Simulation summary

Calculations on a surface Mo atom (bonded to O and 10 Mo, and to O of the adsorbate; 1.1 Å below the adsorbate-free surface's top heavy atom) beside intact adsorbed BuOH on Mo(110)-(2×1) with 0.5 ML of O in threefold hollow sites (areal coverage of 0.89 per square nanometer) with r²SCAN on r²SCAN+rVV10 geometries yield a ground-state q_Bader(Mo) of 0.52 e and a final-state partial charge on Mo from Bader analysis, including the charge of the core hole of 0.09 e. With r²SCAN on r²SCAN+rVV10 geometries, we obtain for a Mo atom (in ClMoO; bonded to O and Cl, and to 2 Ru of the surface) of reacted MoOCl4 (split into ClMoO (on Ru) and 3 × Cl (on Ru)) on bare Ru(0001) (coverage 0.99 per nm²) (remark: other products may be lower) a ground-state q_Bader(Mo) of 1.39 e, a final-state partial charge on Mo from Bader analysis, including the charge of the core hole of 0.97 e and an adsorbate Bader electron gain in the core-hole state (overstates charge transfer) of 1.26. Calculations on a Mo atom (in ClMoO2; bonded to 2 O and Cl, and to O of the surface) of the adsorbed product of the step O-H* + MoO2Cl2 → O-MoO2Cl* + HCl on TiN(111), with a full layer of O in the places of the next N, and H on one O in three (coverage 1.08 per nm²) with r²SCAN on r²SCAN+rVV10 geometries (remark: an idealized termination; the product may have lower forms) yield a ground-state q_Bader(Mo) of 2.47 e, a final-state partial charge on Mo from Bader analysis, including the charge of the core hole of 2.02 e and an adsorbate Bader electron gain in the core-hole state (overstates charge transfer) of 1.22. With r2SCAN, we obtain for C on S's site next to F on S's site in 2H-MoS2 (P63/mmc) (2H polytype, at the measured lattice, charge -1, atom: Mo with 1 C at 1.99 Å, 1 F at 2.23 Å and 4 S at 2.39 to 2.40 Å, 2.0 Å from the defect) a Mo Bader charge q (ground state) of 1.42 e and a shift in the QTAIM atomic charge of Mo from its value in the defect-free crystal of 0.16 e.